DFT results

Compound & Space group & Case & Theory & Remark & Result \\
\hline
Na4MnNiCl8 (sodium manganese nickel chloride) & P2/m & - & PET-OMat-S (machine-learned potential) & - & incompressibility 27 GPa \\
Cr2TiS4 (chromium titanium sulfide) & C2/m & - & r²SCAN+rVV10 & - & near-Fermi-level density of states (DOS, window half-width ≈ 0.2 eV) 0.410 states/eV per atom; spin polarisation near the Fermi level 41.12 %; maximum site-projected spin moment 2.678 Bohr magnetons \\
BiSb3Se3Te3 & Cm & S substituting for Te (site 3 of 3), 1 in 9 & r²SCAN+D3(BJ) & - & a-axis lattice constant 7.211 Å; cell parameter along the b axis 4.157 Å; lattice parameter c 20.10 Å; mean distance between the dopant and its 3 nearest neighbours 2.673 Å; volumetric strain based on volume per atom -1.320 % \\
NiAl3 (nickel trialuminide) & R-3m & (11-20) surface, 7.2 Å film & PBEsol & - & surface formation energy 1.55 J/m2 \\
SnGe2Se3 & Cm & (010) surface, 8.0 Å film & PET-OMat-S (machine-learned potential) & - & surface formation energy 0.18 J/m2 \\
ordered Hf0.25Zr0.75N & P-6m2 & - & PET-OMAD-S (machine-learned potential) & without LO-TO splitting & highest-frequency Γ mode without LO–TO splitting 633 1/cm \\
PdPt3GeSi3 & Pm & - & PBE & - & excess enthalpy over a mechanical mixture of Pm Pt4GeSi3 and Pm Pd4GeSi3 -3.006 meV/atom \\
Ba2TiNbO6 (barium titanium niobium oxide) & P4/mmm & - & SevenNet-0 (machine-learned potential) & - & mean atomic volume 13.8 Å^3/atom \\
NbVO5 (niobium vanadium oxide) & Cm & (010) surface, 9.2 Å film & PBE & doubtful: it includes the strain energy of another functional's geometry & surface formation energy 0.52 J/m2 \\
W2Mo5 & - & (001) film, about 10 Å thick ({411} on the underlying cubic axes), with Nb for the outermost Mo & PBE & - & E_vac − E_F 3.42 eV \\
Hf2TiIrSi4 (hafnium titanium iridium silicide) & Pm & Zr_Hf (site 1 of 2), 25% Zr & LDA & - & near-Fermi-level density of states (DOS, window half-width ≈ 0.4 eV) 0.485 states/eV per atom \\
ScIn4AlN6 & Pm & - & r2SCAN & - & mean atomic volume 11.8 Å^3/atom \\
ordered InP0.5As0.5 & R3m & (11-20) surface, 6.4 Å film & HSE06 & - & computed minimum direct band gap 1.477 eV \\
η-Hf3N2 & R-3m & neutral C interstitial, 35-atom cell, N-rich & PBE & - & energy of formation -1.32 eV \\
W3SeS5 & - & two-dimensional crystal & PBE & doubtful & ionisation energy 5.40 eV \\
La2NiSi3 (lanthanum nickel silicide) & P-6m2 & neutral Va_Ni, 24-atom cell & PBE & - & near-Fermi-level density of states (DOS, window half-width ≈ 0.4 eV) 0.569 states/eV per atom \\
Pt3TeSe5 & P3m1 & P_Se (site 3 of 5), 20% P & PBE+D3(BJ) & doubtful: the average over energy may be far from the value at the Fermi level itself, and can even change the other way & near-Fermi-level density of states (DOS, window half-width ≈ 0.4 eV) 0.319 states/eV per atom \\
InGaAlSb3 (indium gallium aluminum antimonide) & Imm2 & (100) surface, 11.1 Å film & HSE06@PBE & - & computed minimum direct band gap 1.134 eV \\
Pb2SnTiO6 (lead tin titanium oxide) & Pm & neutral Sn_Pb, 30-atom cell & PBE & - & mean outward relaxation of the nearest neighbours around the defect 0.032 Å; largest displacement magnitude among host-lattice atoms 0.232 Å \\
CsCl-type TiCo & - & (110) surface, 6.3 Å film & vdW-DF & - & near-Fermi-level density of states (DOS, window half-width ≈ 0.2 eV) 0.752 states/eV per atom; spin polarisation near the Fermi level -0.37 %; maximum site-projected spin moment 0.199 Bohr magnetons \\
Ti3AlC (titanium aluminum carbide) & R-3m & N_C, 1 in 7 & r²SCAN+D3(BJ)-ATM & - & near-Fermi-level density of states (DOS, window half-width ≈ 0.4 eV) 0.659 states/eV per atom \\
Sr4In2PN & Amm2 & (010) surface, 9.8 Å film & PBE & - & computed energy band gap 0.00 eV \\
intermetallic Li2MgPb & P6_3/mmc & (0001) surface, 8.6 Å film & PET-OMat-S (machine-learned potential) & - & surface formation energy 0.27 J/m2 \\
NbMoS4 (niobium molybdenum sulfide) & P-6m2 & neutral Va_Nb, 24-atom cell & PBE+D3(BJ) & - & mean outward relaxation of the nearest neighbours around the defect 0.027 Å; largest displacement magnitude among host-lattice atoms 0.059 Å \\